r²SCAN run on interstitial H near the interface of SiO2 on Si(001) (model 2), 5.3 Å into the amorphous SiO2 from interface 1, bonded to 1 O at charge +1, bonded to 1 Si at charge -1, Fermi level at the VBM of Si, against H2 molecules (remark: one site in one model; its depth differs with its charge; not checked against measurements) finished: ΔE_f, charge state -1 = 2.33 eV
r2SCAN ΔSCF on r2SCAN+rVV10 geometries run on clean Si(100)-p(2×2) surface with asymmetric dimers, Br atom (in Br3Ti; bonded to Ti) of reacted TiBr4 (split into Br3Ti (on Si) and Br (on Si)), coverage 0.85 per nm² (remark: not checked against measurements; other products may be lower) finished: Br 3d5/2 BE shift, initial-state part (reference: Br bonded to Ti in gas-phase TiBr4) = -0.23 eV
HSE06 on r2SCAN geometries run on a-InGaZnO4 obtained at a quenching rate of 270 K ps⁻¹, In atom (bonded to 5 O; 2.70 Å from the defect) at interstitial H (charge +1; as a hydroxyl; nearest metals Zn at 2.6 Å, Ga at 2.7 Å, In at 2.7 Å, Zn at 2.7 Å and Zn at 2.8 Å) (remark: such values missed their lab check, which had only other elements; a learned potential made the glass) finished: QCC C_Q for In-115 = -340 MHz
RPBE//PBE0-D3(BJ) run on gas-phase reaction SiI3OCH(CH2N(CH3)2)(CH3) → SiIOCH(CH2N(CH3)2)(CH3) + I2 (remark: not checked against measurements) finished: ΔH_298K of reaction = 174.5 kJ mol⁻¹
HSE06+rVV10 on r2SCAN+rVV10 geometries run on Mo on free-standing graphene with a 21.8° tilt GB (5-7 defects) (remark: not checked against measurements; assumes that the spin changes freely) finished: cross-layer diffusion barrier starting at the landing site = 5.22 eV
one-shot HSE06 on r2SCAN+rVV10 orbitals and geometries run on vacuum-separated ZrO2 (100) slab containing 10 cation planes and constructed from the tetragonal structure (space group P42/nmc), indexed on a 3.6 × 3.6 × 5.2 Å cell, bare (remark: not checked against measurements; it may have no barrier to the lower form; only metastable; the k-mesh can miss a band edge) finished: electron affinity E_vac − E_C (bulk E_C, avg. of both faces) = 1.94 eV
r2SCAN+rVV10 run on free-standing (010) slab of monoclinic (P21/c) Hf0.5Zr0.5O2 with 6 cation layers, Hf and Zr in alternate planes, with 1 × (3 O replaced by 2 N) on each face per 27 Å² cell (remark: the same calculation in HSE06 missed its lab check; the k-mesh can miss a band edge) finished: ionisation potential from the bulk valence band maximum at the higher-vacuum-level face = 8.19 eV, ionization energy from the bulk VBM at the surface with the lower vacuum level = 6.11 eV
HSE06 on r2SCAN+rVV10 geometries run on free-standing (001) slab of monoclinic (P21/c) HfO2 with 6 cation layers, with 1 HCl taken up on each face per 26 Å² cell (remark: not checked against measurements) finished: surface formation energy (mean of both faces, relative to the crystal and free HCl at 0 K) = 0.46 J/m², ΔE vs. bulk m-phase (P21/c) and free HCl at 0 K = 125.8 meV per cation, adsorption energy per HCl relative to the bare film (negative if favorable) = -1.898 eV